Relaxed structures from a DFT study of Cd on Ga's site at the Ga core of the 90° Shockley partial in GaSb (F-43m)

They can include metastable forms and reference structures, such as a clean host or a free molecule. Learned potentials proposed many of the starting structures, and made any amorphous part.

The defect in the dipole's cell (CdGa287Sb288, charge -1), relaxed in r2SCAN:
576
Lattice="21.2393 -21.3152 0.0118 23.7565 21.3152 -0.032 0 0 17.3492" pbc="T T T"
Sb 22.13 -18.208 0.029
Ga 24.6 -17.3 0.032
Sb 16.968 -14.652 0.016
Sb 24.489 -14.645 0.02
Ga 19.476 -13.761 0.021
Ga 26.949 -13.701 0.013
Sb 11.875 -11.125 0.024
Sb 19.442 -11.1 0.014
Sb 26.92 -11.062 0.005
Ga 21.948 -10.209 0.011
Sb 21.98 -7.552 0.007
Sb 29.429 -7.542 -0.005
Ga 16.979 -6.659 0.003
Ga 24.485 -6.652 0.003
Ga 31.92 -6.677 0.011
Ga 9.34 -6.61 0.024
Sb 24.598 -3.998 0.004
Sb 31.954 -4.039 0.003
Sb 9.287 -3.927 0.033
Ga 4.171 -3.107 0.033
Ga 19.638 -3.119 -0.004
Ga 27.103 -3.089 -0.009
Sb 19.956 -0.47 -0.002
Sb 41.422 -0.472 -0.014
Ga 22.481 0.45 -0.008
Sb 30.414 3.041 -0.017
Sb 38.343 3.044 0.002
Sb 22.83 3.097 -0.007
Sb 8.264 3.159 0.007
Ga 33.028 3.852 0.023
Ga 25.364 4.002 -0.004
Ga 40.835 4.004 -0.005
Sb 33.08 6.561 0.007
Sb 18.031 6.651 -0.013
Sb 25.492 6.663 -0.002
Ga 20.52 7.546 -0.011
Ga 28.019 7.547 0.004
Ga 35.609 7.488 -0.01
Sb 20.565 10.198 -0.007
Sb 28.068 10.215 0.001
Ga 15.617 11.065 0.008
Ga 23.055 11.098 -0.009
Ga 30.591 11.099 0.01
Sb 15.591 13.697 0.037
Sb 23.03 13.756 -0.011
Sb 30.583 13.779 0
Ga 18.064 14.585 -0.021
Ga 25.524 14.65 -0.007
Sb 25.43 17.309 -0.01
Ga 20.416 18.178 -0.011
Ga 34.459 -3.278 0.131
Sb 3.831 -0.447 0.136
Ga 1.285 0.455 0.064
Ga 8.774 0.526 0.136
Sb 34.932 -0.695 0.574
Sb 37.574 -0.642 1.904
Ga 12.04 0.743 1.913
Sb 30.625 -11.068 2.148
Ga 13.171 -6.604 2.119
Sb 13.244 -3.918 2.058
Ga 38.005 -3.246 2.148
Sb 31.01 -0.47 2.094
Ga 18.695 0.426 2.134
Ga 26.201 0.463 2.137
Sb 19.084 3.074 2.141
Sb 11.798 3.335 2.108
Ga 14.306 4.15 2.134
Ga 9.408 7.626 2.11
Sb 18.39 -18.201 2.185
Ga 20.876 -17.299 2.194
Sb 20.751 -14.647 2.185
Sb 28.187 -14.597 2.169
Ga 15.645 -13.819 2.184
Ga 23.24 -13.754 2.185
Sb 15.646 -11.128 2.177
Sb 23.2 -11.1 2.176
Ga 33.128 -10.261 2.156
Ga 10.616 -10.193 2.195
Ga 18.169 -10.226 2.184
Ga 25.687 -10.192 2.177
Sb 18.208 -7.554 2.186
Sb 33.117 -7.642 2.158
Sb 10.633 -7.494 2.193
Sb 25.715 -7.543 2.17
Ga 35.599 -6.809 2.249
Ga 20.734 -6.668 2.178
Ga 28.208 -6.652 2.16
Sb 5.487 -3.963 2.206
Sb 20.85 -4.005 2.18
Sb 28.301 -4.002 2.157
Ga 15.847 -3.084 2.165
Ga 23.376 -3.1 2.168
Ga 30.799 -3.129 2.176
Ga 8.001 -3.02 2.234
Sb 16.145 -0.448 2.158
Sb 23.662 -0.448 2.172
Ga 42.555 0.468 2.161
Sb 34.263 2.98 2.247
Sb 4.604 3.104 2.189
Sb 26.606 3.104 2.162
Ga 36.917 3.831 2.157
Ga 21.596 3.983 2.154
Ga 29.187 3.963 2.161
Ga 7.025 4.085 2.163
Sb 36.872 6.544 2.154
Sb 21.739 6.644 2.157
Sb 29.278 6.636 2.169
Sb 14.328 6.767 2.171
Ga 31.83 7.48 2.187
Ga 16.836 7.553 2.16
Ga 24.245 7.552 2.162
Sb 16.852 10.187 2.171
Sb 24.301 10.214 2.163
Sb 31.862 10.18 2.175
Ga 19.33 11.085 2.163
Ga 26.809 11.112 2.166
Sb 19.297 13.731 2.161
Sb 26.799 13.778 2.164
Ga 21.772 14.631 2.159
Ga 29.311 14.682 2.17
Sb 21.671 17.282 2.152
Ga 24.139 18.189 2.156
Sb 23.818 20.849 2.176
Sb 35.569 -4.187 2.32
Ga 5.152 0.471 2.269
Sb 7.781 -0.342 2.442
Ga 33.488 0.411 2.492
Sb 12.655 -0.469 4.159
Ga 38.678 0.431 4.185
Sb 16.965 -14.667 4.348
Sb 19.445 -11.114 4.345
Sb 26.903 -11.108 4.343
Ga 14.39 -10.192 4.341
Ga 21.95 -10.221 4.344
Ga 29.382 -10.23 4.326
Sb 21.988 -7.562 4.338
Sb 29.379 -7.603 4.329
Sb 14.414 -7.5 4.323
Ga 31.881 -6.832 4.326
Ga 24.489 -6.655 4.336
Sb 31.873 -4.22 4.318
Sb 39.219 -4.06 4.344
Sb 24.603 -4.001 4.329
Ga 12.034 -3.086 4.268
Ga 19.605 -3.097 4.344
Ga 27.108 -3.101 4.323
Sb 41.258 -0.469 4.253
Sb 27.366 -0.449 4.319
Ga 22.431 0.449 4.342
Ga 29.871 0.427 4.273
Ga 1.278 0.455 4.348
Sb 15.413 3.112 4.295
Sb 22.825 3.095 4.322
Sb 38.314 3.076 4.311
Ga 17.915 3.977 4.321
Ga 25.361 4.001 4.322
Ga 40.834 3.987 4.312
Ga 10.608 4.202 4.336
Sb 18.027 6.629 4.327
Sb 25.494 6.665 4.328
Sb 10.633 6.81 4.287
Ga 20.517 7.53 4.329
Ga 35.619 7.482 4.334
Ga 13.122 7.63 4.341
Ga 28.023 7.553 4.328
Sb 13.118 10.246 4.338
Sb 20.559 10.184 4.328
Sb 28.078 10.226 4.331
Ga 15.627 11.036 4.349
Ga 23.047 11.09 4.332
Ga 30.604 11.123 4.333
Sb 23.02 13.746 4.329
Sb 30.615 13.812 4.334
Ga 18.06 14.609 4.333
Ga 25.511 14.64 4.33
Sb 25.406 17.297 4.327
Ga 20.419 18.195 4.311
Sb 22.13 -18.21 4.362
Ga 24.6 -17.303 4.37
Sb 24.479 -14.655 4.354
Ga 19.474 -13.775 4.35
Ga 26.95 -13.751 4.354
Sb 11.876 -11.13 4.358
Ga 16.958 -6.642 4.359
Ga 9.381 -6.541 4.372
Sb 17.046 -3.972 4.368
Sb 9.386 -3.83 4.386
Ga 4.135 -3.117 4.361
Sb 3.802 -0.454 4.365
Sb 19.862 -0.441 4.361
Ga 15.169 0.447 4.405
Sb 30.416 3.053 4.356
Sb 8.18 3.243 4.37
Ga 33.046 3.874 4.429
Sb 33.08 6.574 4.387
Sb 15.613 13.657 4.377
Ga 34.296 -3.298 4.481
Ga 8.803 0.688 4.757
Sb 33.792 -0.703 4.942
Ga 11.032 0.686 5.855
Sb 31.186 -0.657 6.289
Sb 37.701 -0.495 6.426
Sb 11.811 3.178 6.418
Sb 18.354 -18.217 6.523
Ga 20.85 -17.321 6.527
Sb 20.736 -14.665 6.523
Sb 28.176 -14.597 6.541
Ga 15.698 -13.768 6.52
Ga 23.227 -13.77 6.525
Sb 15.675 -11.096 6.505
Sb 23.188 -11.114 6.516
Sb 30.621 -11.065 6.501
Ga 10.619 -10.196 6.529
Ga 18.196 -10.22 6.514
Ga 25.674 -10.21 6.509
Ga 33.116 -10.229 6.52
Sb 18.236 -7.559 6.505
Sb 25.699 -7.562 6.506
Sb 33.109 -7.609 6.523
Sb 10.632 -7.498 6.536
Ga 35.605 -6.802 6.545
Ga 20.755 -6.664 6.504
Ga 28.191 -6.689 6.5
Ga 13.168 -6.593 6.513
Sb 5.43 -4.015 6.525
Sb 20.877 -4.005 6.493
Sb 28.255 -4.048 6.5
Sb 13.218 -3.901 6.517
Ga 30.749 -3.254 6.473
Ga 37.963 -3.158 6.493
Ga 7.917 -3.062 6.538
Ga 23.403 -3.099 6.5
Sb 23.703 -0.448 6.487
Ga 42.485 0.443 6.452
Ga 26.223 0.472 6.495
Sb 4.58 3.114 6.537
Sb 19.107 3.083 6.5
Sb 26.595 3.116 6.498
Ga 14.295 4.041 6.481
Ga 21.621 3.983 6.496
Ga 29.156 3.992 6.495
Ga 37.032 3.964 6.522
Sb 21.746 6.645 6.499
Sb 36.946 6.636 6.501
Sb 14.322 6.683 6.488
Sb 29.268 6.659 6.504
Ga 16.821 7.521 6.498
Ga 24.252 7.542 6.499
Ga 31.808 7.531 6.524
Ga 9.403 7.623 6.477
Sb 16.852 10.156 6.509
Sb 24.296 10.202 6.5
Sb 31.852 10.212 6.51
Ga 19.328 11.071 6.496
Ga 26.803 11.089 6.501
Sb 19.302 13.718 6.493
Sb 26.776 13.751 6.499
Ga 21.769 14.645 6.494
Ga 29.281 14.639 6.499
Sb 21.666 17.302 6.49
Ga 24.139 18.204 6.494
Sb 23.815 20.866 6.483
Sb 35.571 -4.179 6.59
Ga 15.81 -3.029 6.551
Sb 7.336 -0.442 6.645
Ga 18.66 0.441 6.576
Ga 4.863 0.455 6.588
Sb 34.508 3.046 6.588
Ga 7.013 4.085 6.561
Sb 16.058 -0.363 6.741
Ga 35.239 0.464 6.794
Sb 11.039 -0.427 8.296
Ga 11.711 -3.028 8.58
Sb 27.532 -0.447 8.599
Ga 30.129 0.443 8.592
Sb 30.461 3.089 8.636
Ga 10.669 4.118 8.599
Sb 10.637 6.742 8.626
Sb 22.11 -18.214 8.705
Ga 24.576 -17.305 8.708
Sb 16.968 -14.663 8.695
Sb 24.478 -14.65 8.697
Ga 19.477 -13.774 8.696
Ga 26.938 -13.706 8.694
Sb 11.881 -11.119 8.701
Sb 19.449 -11.113 8.686
Sb 26.911 -11.066 8.684
Ga 14.404 -10.219 8.679
Ga 21.953 -10.213 8.685
Ga 29.395 -10.176 8.665
Sb 21.991 -7.552 8.678
Sb 14.45 -7.54 8.655
Sb 29.418 -7.541 8.674
Ga 16.988 -6.668 8.673
Ga 31.913 -6.689 8.686
Ga 9.302 -6.642 8.703
Ga 24.497 -6.648 8.678
Sb 31.955 -4.052 8.68
Sb 39.209 -4.072 8.651
Sb 9.214 -3.974 8.713
Sb 17.112 -4.006 8.659
Sb 24.619 -3.989 8.673
Ga 4.151 -3.111 8.707
Ga 19.663 -3.117 8.67
Ga 27.131 -3.088 8.675
Sb 20.024 -0.47 8.655
Sb 41.37 -0.468 8.666
Ga 1.246 0.447 8.726
Ga 22.541 0.449 8.665
Ga 38.836 0.379 8.65
Sb 38.334 3.031 8.68
Sb 8.261 3.116 8.684
Sb 22.846 3.099 8.668
Sb 15.509 3.244 8.676
Ga 33.068 3.91 8.703
Ga 25.374 4.001 8.674
Ga 40.828 3.989 8.676
Ga 17.991 4.058 8.669
Sb 33.088 6.6 8.675
Sb 18.062 6.689 8.673
Sb 25.494 6.66 8.673
Ga 28.02 7.535 8.681
Ga 35.626 7.498 8.672
Ga 13.123 7.587 8.655
Ga 20.546 7.57 8.667
Sb 13.118 10.212 8.663
Sb 20.572 10.216 8.67
Sb 28.059 10.201 8.676
Ga 15.621 11.031 8.672
Ga 23.061 11.109 8.667
Ga 30.578 11.082 8.687
Sb 15.605 13.653 8.688
Sb 23.026 13.763 8.665
Sb 30.555 13.753 8.677
Ga 18.058 14.601 8.653
Ga 25.518 14.652 8.668
Sb 25.415 17.308 8.665
Ga 20.413 18.188 8.662
Ga 34.459 -3.277 8.795
Sb 3.785 -0.454 8.8
Ga 8.574 0.436 8.797
Ga 14.923 0.685 8.983
Sb 34.911 -0.686 9.146
Ga 12.658 0.683 10.036
Sb 13.237 -3.873 10.694
Sb 37.507 -0.639 10.72
Sb 11.875 3.174 10.721
Sb 28.181 -14.609 10.842
Sb 30.615 -11.066 10.825
Ga 33.109 -10.238 10.834
Sb 18.228 -7.571 10.846
Sb 33.102 -7.619 10.848
Ga 20.75 -6.67 10.849
Ga 13.177 -6.567 10.781
Ga 28.215 -6.637 10.845
Sb 20.885 -4.007 10.846
Sb 28.32 -3.987 10.849
Ga 37.983 -3.244 10.835
Ga 15.869 -3.062 10.802
Ga 23.412 -3.094 10.845
Sb 16.424 -0.443 10.824
Sb 23.765 -0.447 10.83
Ga 18.91 0.443 10.843
Ga 26.332 0.451 10.817
Ga 42.554 0.459 10.837
Sb 19.144 3.099 10.836
Sb 26.632 3.104 10.834
Ga 36.92 3.824 10.841
Ga 21.641 4.001 10.839
Ga 7.015 4.066 10.811
Ga 14.288 4.165 10.812
Sb 36.878 6.54 10.836
Sb 29.291 6.629 10.84
Sb 21.758 6.657 10.836
Sb 14.35 6.774 10.839
Ga 9.398 7.626 10.78
Ga 16.849 7.572 10.843
Ga 24.259 7.559 10.841
Sb 24.303 10.219 10.839
Ga 19.333 11.1 10.838
Ga 26.809 11.11 10.842
Sb 19.294 13.745 10.836
Sb 26.79 13.774 10.84
Ga 21.771 14.641 10.835
Ga 29.298 14.671 10.849
Sb 21.666 17.291 10.829
Ga 24.135 18.193 10.834
Sb 18.381 -18.208 10.87
Ga 20.866 -17.303 10.876
Sb 20.75 -14.65 10.866
Ga 15.647 -13.822 10.863
Ga 23.238 -13.753 10.864
Sb 15.652 -11.132 10.854
Sb 23.202 -11.097 10.855
Ga 10.622 -10.185 10.873
Ga 18.178 -10.239 10.853
Ga 25.687 -10.184 10.855
Sb 10.639 -7.484 10.862
Sb 25.722 -7.534 10.85
Ga 35.607 -6.865 10.882
Sb 35.582 -4.268 10.943
Sb 5.461 -3.977 10.883
Ga 30.827 -3.127 10.864
Ga 7.965 -3.036 10.924
Sb 31.078 -0.474 10.868
Sb 34.265 3.001 10.904
Sb 4.587 3.102 10.862
Ga 29.209 3.95 10.851
Ga 31.839 7.488 10.871
Sb 16.857 10.2 10.851
Sb 31.866 10.186 10.851
Sb 23.824 20.854 10.862
Ga 5.082 0.461 10.956
Sb 7.665 -0.371 11.126
Ga 33.542 0.423 11.078
Sb 12.712 -0.386 12.542
Ga 12.087 -2.98 12.915
Ga 38.749 0.398 12.895
Sb 15.433 3.099 12.945
Ga 10.653 4.156 12.895
Sb 10.647 6.778 12.925
Sb 22.133 -18.207 13.045
Ga 24.604 -17.298 13.044
Sb 16.965 -14.671 13.028
Sb 24.487 -14.646 13.033
Ga 19.472 -13.772 13.03
Ga 26.958 -13.735 13.022
Sb 11.88 -11.13 13.034
Sb 19.447 -11.111 13.024
Sb 26.919 -11.087 13.019
Ga 14.39 -10.185 13.009
Ga 21.953 -10.214 13.022
Ga 29.397 -10.188 13.001
Sb 21.996 -7.556 13.017
Sb 29.414 -7.553 13.012
Sb 14.418 -7.491 12.98
Ga 16.971 -6.658 13.004
Ga 31.906 -6.707 13.016
Ga 24.497 -6.643 13.018
Ga 9.395 -6.519 13.038
Sb 17.079 -3.999 12.989
Sb 24.626 -3.99 13.015
Sb 39.218 -4.05 13.026
Sb 9.429 -3.804 13.04
Ga 4.138 -3.116 13.046
Ga 19.637 -3.107 13.005
Ga 27.135 -3.083 13.028
Sb 34.918 -0.689 12.993
Sb 20.006 -0.459 13.049
Sb 41.322 -0.459 12.969
Sb 27.467 -0.442 13.03
Ga 15.213 0.414 12.969
Ga 22.541 0.448 13.012
Ga 1.294 0.459 13.048
Sb 30.429 3.046 13.046
Sb 38.306 3.047 13.001
Sb 22.853 3.102 13.007
Sb 8.202 3.238 13.013
Ga 17.918 3.985 12.995
Ga 25.386 4 13.006
Ga 40.814 3.981 12.995
Sb 18.035 6.639 13.005
Sb 25.508 6.666 13.003
Ga 20.524 7.537 13.003
Ga 35.622 7.481 13.014
Ga 28.036 7.553 13.003
Ga 13.118 7.653 12.986
Sb 20.562 10.19 13.001
Sb 28.087 10.228 13.004
Sb 13.115 10.266 13.001
Ga 15.627 11.055 13.027
Ga 23.05 11.095 13.007
Ga 30.612 11.13 13.012
Sb 23.02 13.752 13.005
Sb 30.627 13.823 13.007
Ga 18.058 14.622 13.01
Ga 25.512 14.644 13.007
Sb 25.406 17.301 13.006
Ga 20.423 18.205 12.993
Sb 31.926 -4.079 13.051
Ga 34.398 -3.248 13.077
Sb 3.823 -0.451 13.093
Ga 33.04 3.868 13.102
Sb 33.087 6.571 13.064
Sb 15.608 13.675 13.052
Ga 30.023 0.388 13.153
Ga 8.788 0.671 13.376
Ga 11.118 0.773 14.28
Sb 11.826 3.228 15.045
Sb 37.707 -0.481 15.141
Ga 42.55 0.452 15.141
Ga 14.31 4.092 15.103
Sb 14.323 6.722 15.127
Ga 9.424 7.618 15.116
Sb 18.363 -18.213 15.2
Ga 20.856 -17.311 15.208
Sb 20.743 -14.654 15.202
Sb 28.192 -14.586 15.206
Ga 15.682 -13.774 15.191
Ga 23.235 -13.757 15.201
Sb 15.666 -11.099 15.176
Sb 23.198 -11.1 15.193
Sb 30.634 -11.065 15.162
Ga 10.622 -10.189 15.202
Ga 18.187 -10.215 15.188
Ga 25.685 -10.188 15.183
Ga 33.12 -10.207 15.186
Sb 18.225 -7.552 15.178
Sb 33.115 -7.583 15.193
Sb 10.645 -7.488 15.201
Sb 25.721 -7.538 15.186
Ga 35.607 -6.763 15.226
Ga 20.748 -6.665 15.18
Ga 13.178 -6.577 15.169
Ga 28.215 -6.64 15.181
Sb 5.462 -3.998 15.201
Sb 20.872 -4.008 15.175
Sb 28.323 -3.997 15.193
Sb 13.251 -3.885 15.154
Ga 7.971 -3.07 15.203
Ga 15.858 -3.077 15.163
Ga 23.398 -3.099 15.178
Ga 37.984 -3.132 15.183
Ga 30.79 -3.024 15.194
Sb 23.713 -0.45 15.188
Sb 31.47 -0.487 15.183
Sb 16.159 -0.447 15.227
Ga 18.714 0.429 15.199
Ga 26.229 0.465 15.174
Sb 4.606 3.121 15.208
Sb 19.095 3.079 15.174
Sb 26.606 3.112 15.181
Ga 36.993 3.925 15.192
Ga 21.61 3.982 15.171
Ga 29.169 3.997 15.185
Ga 7.037 4.097 15.197
Sb 21.747 6.644 15.172
Sb 36.932 6.609 15.18
Sb 29.271 6.662 15.183
Ga 16.822 7.546 15.169
Ga 24.255 7.543 15.172
Ga 31.814 7.523 15.204
Sb 16.849 10.181 15.191
Sb 24.302 10.205 15.172
Sb 31.859 10.21 15.187
Ga 19.331 11.074 15.169
Ga 26.81 11.096 15.174
Sb 19.304 13.717 15.164
Sb 26.79 13.76 15.172
Ga 21.772 14.644 15.172
Ga 29.299 14.653 15.173
Sb 21.67 17.299 15.166
Ga 24.143 18.203 15.176
Sb 23.853 20.867 15.184
Sb 35.581 -4.142 15.254
Ga 4.956 0.471 15.3
Sb 34.466 2.987 15.257
Sb 7.479 -0.434 15.375
Ga 35.088 0.358 15.406
Sb 11.528 -0.345 16.91
Ga 29.981 0.386 17.16
Ga 10.663 4.155 17.223
Ga 14.397 -10.218 17.348
Ga 29.408 -10.181 17.332
Sb 14.442 -7.537 17.323
Sb 39.219 -4.095 17.322
Sb 17.088 -3.998 17.342
Ga 11.825 -3.018 17.277
Sb 27.426 -0.447 17.33
Ga 38.937 0.424 17.258
Cd 14.589 0.502 17.339
Sb 15.386 3.198 17.309
Ga 17.891 4.005 17.329
Sb 10.649 6.772 17.289
Ga 13.141 7.593 17.314
Sb 13.126 10.216 17.324
